DFT results

HSEsol gives monoclinic Ru6ZnSi5 (space group C2/m) a D(E) averaged from about 0.4 eV below to about 0.4 eV above E_F of 0.178 states/eV per atom.